Calculated properties

formula, symmetry, case, method, remark, result
near-surface H out-diffusion in tetragonal WSi2(112) (Si-terminated), -, "1.2 H/nm², most stable site at depth 2.15–4.3 Å → most stable subsurface site at depth ≤ 2.15 Å, no tunneling correction", RPBE + harmonic transition-state theory on rescaled rev-vdW-DF2 geometries and vibrations, not checked against measurements, log₁₀ rate constant (s⁻¹) at 200 °C 12.8; log₁₀ rate constant (s⁻¹) at 300 °C 12.9; log₁₀ rate constant (s⁻¹) at 400 °C 13.0
monoclinic hafnia, "P21/c, #14", "H(i)-F(O), charge +1, spin 1/2, on the O site with 3 Hf at a mean 2.08 Å, about C1 symmetry, nucleus: Hf with 7 O at 2.10 to 2.23 Å and 1 H at 2.34 Å, with the most spin", HSE06, this charge is never the stable one, atomic spin population (Voronoi partitioning) 0.301 electrons; local s-channel spin population (PAW-sphere projection) 0.002 electrons; p contribution to the site's PAW-sphere spin magnetisation 0.003 electrons; d contribution to the site's PAW-sphere spin magnetisation 0.262 electrons
the fcc Cu(111) / bcc Mo(001) junction, -, "listed from the bottom up, matched at 9:5 surface cells, strained by up to 1.1%, each crystal's close-packed rows turned from the last one's by 16°", LAK + Landauer transport, the same calculation in r2SCAN missed its lab check; an idealized interface, "area-specific resistance 0.829 fΩ m²; electron reflection coefficient R (mean), bottom Cu side incidence 47.1 %; mean electron reflection probability for incidence from the upper Mo 50.6 %; Landauer conductance per unit area 0.5890 ×10¹⁵ S/m²"
bare TiN(100), -, "reaction RuCp2 → C10H9Ru* + H* (by C-H scission, with the H going to the surface's N; RuCp2 = bis(cyclopentadienyl)ruthenium) at a full inhibitor layer of butylphosphonic acid (bound by BuPO3H2 → PC4H10O3* + ½ H2; 5.6 per nm²), less one molecule per cell,, 1.78 nm² cell, gas at 10 Pa", transition-state theory on r²SCAN+rVV10, "not checked against measurements; a structure isn't fully relaxed; from a constrained structure, not a true saddle; the final products' energy is unknown; with estimated vibrations", "base-10 logarithm of the per-site net rate in s⁻¹ at 150 °C, assuming no competing reactions -50.4; base-10 logarithm of the per-site net rate in s⁻¹ at 250 °C, assuming no competing reactions -40.7; base-10 logarithm of the per-site net rate in s⁻¹ at 350 °C, assuming no competing reactions -34.1"
interstitial O in amorphous In-Ga-Zn oxide (In:Ga:Zn = 3:1:1), -, "charge -2, as an oxide ion, with O bonded to In at 2.13 Å, In at 2.16 Å, In at 2.18 Å, In at 2.31 Å", r2SCAN, a learned potential made the glass, highest harmonic vibrational frequency of the defect atoms (host fixed) 509 cm^-1; Bader charge of that O -1.30 e
the reaction HCOOH* + I* → HCOO* + HI* on Mo(111), -, -, r²SCAN+rVV10//rev-vdW-DF2, the same calculation in rev-vdW-DF2 missed its lab check, transition-state energy relative to the separately adsorbed reactants 1.53 eV
CoO(Me-amd) adsorbed on Co(0001), -, "Me-amd: N,N'-dimethylacetamidinate", r²SCAN+rVV10//rev-vdW-DF2, the same calculation in rev-vdW-DF2 missed its lab check, "ΔE_f (vs. Co(s), CH4(g), NH3(g), H2O(g), H2(g)) 3.82 eV"
monoclinic zirconium dioxide, -, "point defect Zr(i), charge +4, atom: Zr with 7 O at 1.98 to 2.47 Å and 1 Zr at 2.69 Å, part of the defect", r²SCAN ΔSCF, "such values missed their lab check, which had only other elements", Zr 3d core-level binding energy shift from the defect-free crystal 0.39 eV; Zr 3d initial-state CLS vs. defect-free bulk 0.52 eV; final-state relaxation contribution to the Zr 3d BE shift from the perfect-lattice value -0.13 eV